First-principles data

| Compound | Case | Functional | Remark | Result |
|---|---|---|---|---|
| clean Si(111)-2×2 with adatoms | band of the Si-P stretch of PH2 bonded to Si (mixed with the motion of the slab's own bonds; one mode per cell) at the reacting site after the step PH3(g) → PH2* + H* (at an adatom and the nearest rest atom (bare Si and bare Si)), 1.5 nm² cell | PBEsol | not checked against measurements; the product may have lower forms | infrared intensity (per cell, field normal to the surface) 1.2 km/mol |
| fluorinated rutile GeO2(110), with 5.6 terminal F and 5.6 bridging F per nm² | band of the skeletal bend at Ge bonded to two F and four O (mixed with the symmetric Ge-F stretch of F bonded to two Ge; 3 modes per cell), 1.1 nm² cell | r2SCAN+rVV10 | not checked against measurements | infrared intensity (per cell, field normal to the surface) 74 km/mol |
| H-passivated Si0.5Ge0.5(100)-2×1 surface with one H atom per dimer atom | band of the Si-H stretch of SiH bonded to two Ge and Si (one mode per cell) at the reacting site after the step Si-H* + Hf(NMe2)4 → Si-Hf(NMe2)3* + HNMe2, 1.2 nm² cell | rev-vdW-DF2 | not checked against measurements; one random arrangement of the alloy; the product may have lower forms | infrared intensity (per cell, field normal to the surface) 18 km/mol |
| hydroxylated m-ZrO2(-111) surface at a bridging OH coverage of 4.5 nm⁻² | band of the bend of OH bonded to two Zr (the higher in wavenumber of 2 such; 5 modes per cell) at the reacting site before the step O-H* + HfCl4 → O-HfCl3* + HCl, 1.3 nm² cell | r2SCAN+rVV10 | not checked against measurements | infrared intensity (per cell, field normal to the surface) 60 km/mol |
| amorphous HfO2 with 6.7 OH/nm² | band of the O-H stretch of hydrogen-bonded OH bonded to two Hf (the lower in wavenumber of 2 such; one mode per cell), 1.2 nm² cell | PBEsol | not checked against measurements; one small patch, and a learned potential made the glass | infrared intensity (per cell, field normal to the surface) 250 km/mol |
| hydroxylated (0001) surface of α-Al2O3 at a bridging OH coverage of 15.3 nm⁻² | band of the torsion of CH3 bonded to Si (3 modes per cell) at the reacting site after the step O-H* + SiMe2(NMe2)2 → O-SiMe2(NMe2)* + HNMe2, 1.4 nm² cell | PBEsol | not checked against measurements; the product may have lower forms; less sure, as it couples to atoms that were held | infrared intensity (per cell, field normal to the surface) 13 km/mol |
| sphalerite-type ZnS(110) with a 2:1 mix of molecular and dissociated (SH + H) H2S, totaling one molecule per surface Zn | band of the S-H stretch of SH bonded to Zn (the lower in wavenumber of 2 such; one mode per cell), 1.2 nm² cell | PBEsol | not checked against measurements | infrared intensity (per cell, field normal to the surface) 8.6 km/mol |
| α-cristobalite SiO2(101) with 4.9 single silanols per nm² | band of the wag of NH2 bonded to Mo (mixed with the Mo-N stretch of NH2 bonded to Mo; one mode per cell) at the reacting site after the step O-MoCl4* + NH3 → O-MoCl3(NH2)* + HCl (earlier: MoCl5 binds at O-H and loses Cl as HCl), 1.6 nm² cell | PBEsol | not checked against measurements; the product may have lower forms; less sure, as it couples to atoms that were held | infrared intensity (per cell, field normal to the surface) 19 km/mol |
| otherwise H-covered Ge(110) | band of the bend of GeH bonded to three Ge (4 modes per cell) at the reacting site after the step SiH4(g) → SiH3* + H* (at two bonded surface atoms (bare Ge and bare Ge)), 1.4 nm² cell | r2SCAN+rVV10 | not checked against measurements; this method's intensities are noisy on Si and Ge, and weak ones by twofold or more; the product may have lower forms | infrared intensity (per cell, field normal to the surface) 2.8 km/mol |
| clean Si0.75Ge0.25(001)-2×1 | band of the antisymmetric Ge-H stretch of GeH3 bonded to Si (one mode per cell) at the reacting site after the step GeH4(g) → GeH3* + H* (at the two atoms of one dimer (bare Si and bare Si)), 2.4 nm² cell | PBEsol | not checked against measurements; the product may have lower forms | infrared intensity (per cell, field normal to the surface) 0.0 km/mol |
| β-Si3N4(0001) with 6.0 Si-H and 6.0 NH per nm² | band of the antisymmetric Si-N stretch of NH bonded to two Si (mixed with the bend of SiH bonded to three N; bend of NH bonded to two Si; 9 modes per cell), 1.5 nm² cell | r2SCAN+rVV10 | not checked against measurements | infrared intensity (per cell, field normal to the surface) 4.0 km/mol |
| H-terminated 4H-SiC(0001) (apart from the reaction site) | band of the bend of SiH bonded to three C (2 modes per cell) at the reacting site before the step Cl* + H* → HCl(g) (at two neighbouring top atoms (Si-Cl and Si-H)), 1.0 nm² cell | PBEsol | not checked against measurements; less sure, as it couples to atoms that were held; rough, from few k-points | infrared intensity (per cell, summed over both in-plane directions) 670 km/mol |
| NH2/H-terminated AlN(10-10) (one NH2 on each surface Al, one H on each surface N) | band of the bend of NH bonded to three Al (the lower in wavenumber of 2 such; one mode per cell) at the reacting site before the step N-H* + Hf(NEtMe)4 → N-Hf(NEtMe)3* + HNEtMe, 0.9 nm² cell | PBEsol | not checked against measurements; rough, from few k-points | infrared intensity (per cell, summed over both in-plane directions) 360 km/mol |
| bare W(110) | band of the in-plane vibration of H bonded to three W (the lower in wavenumber of 2 such; 2 modes per cell) at the reacting site after the step H2 → H* + H* (H2 dissociates at a bond to H), 1.1 nm² cell | rev-vdW-DF2 | not checked against measurements; the product may have lower forms | infrared intensity (per cell, field normal to the surface) 0.0 km/mol |